Simulation summary

Cu2Al3 (space group Immm) / PBE+D4 / DOS near E_F (about ±0.4 eV) 0.351 states/eV per atom
HfZr7C2N6 (space group No. 6) / r²SCAN / DOS near E_F (about ±0.4 eV) 0.277 states/eV per atom / formation energy referenced to the R-3m phases of Hf4CN3 and Zr4CN3 1.361 meV/atom